AgBiO3 (silver bismuthate) (Pnn2); DFT-r2SCAN; formation energy from the elements -0.59 eV per atom
BeMo2O4 (Pnma); r2SCAN+U; volume 10.8 Å³/atom
Cs5Ba4Nb4O16 (Cmcm); r2SCAN+rVV10; net magnetization 0.00 μB per atom
KBaCrO3I (P4/nmm); r2SCAN+rVV10; exfoliation energy (E_exf) 15.6 meV/Å²; exfoliation energy without dispersion correction 3 meV/Å²
Mg2Ir5AlB2 (P4/mbm); DFT-r2SCAN; formation energy from the elements -0.67 eV per atom
Sr3As2O6 (R-3m); DFT-r2SCAN; formation energy from the elements -2.44 eV per atom
Sn (tin) (P4_32_12); a learned potential, on slabs that it relaxed and DFT didn't; ⟨γ⟩_Wulff (MLIP-relaxed slabs, not DFT-relaxed) 0.69 J m-2; area fraction of the dominant facet family in the Wulff shape (MLIP-relaxed slabs, no DFT relaxation) 45 %; equilibrium crystal shape (ECS) flatness (slabs relaxed by ML potential, not DFT) 1.17; equilibrium crystal shape (ECS) elongation from MLFF-relaxed slabs without DFT relaxation 1; sphericity Ψ of the Wulff construction from slabs optimized with a machine-learned interatomic potential and not with DFT 0.95
Li3SrSiO3N (P-1); DFT-r2SCAN; D_calc 3.35 g/cm3; E_hull (compound itself excluded from the hull) 58 meV/atom; cohesive energy (E_coh) 4.93 eV per atom
RbSiH2F3 (R3m); r2SCAN+rVV10; rigidity modulus 5 GPa; modulus of elasticity in tension 13 GPa
Cs2Mg2W3O12 (P213); DFT-r2SCAN; rigidity modulus 30 GPa; modulus of elasticity in tension 74 GPa
AgCd2GaSe2S2 (Cm); an optimally tuned hybrid with spin-orbit coupling; calculated band gap 1.40 eV
Hf2Ru3In2 (I4/mmm); DFT-r2SCAN; volume 17.5 Å³/atom